According to HSE06, Pb3SnCd2Se6 (P-3m1) has a theoretical minimum direct energy gap of 0.739 eV. At the HSE06+D3(BJ) level, monoclinic Nb2Sn3S10 (C2/m) shows a theoretical minimum direct energy gap of 0.586 eV. As measured, Mg3V2O8 (Cmce) has an optical gap of 3.85 eV (fundamental absorption boundary, optical absorption). At the WC level, orthorhombic Mg3V2O8 (Cmce) shows a theoretical minimum direct energy gap of 3.319 eV. According to r2SCAN, tetragonal BaLa2MgS5 (I4/mcm) (uniaxial [110] strain of +2%, laterally clamped) has a theoretical minimum direct energy gap of 1.878 eV.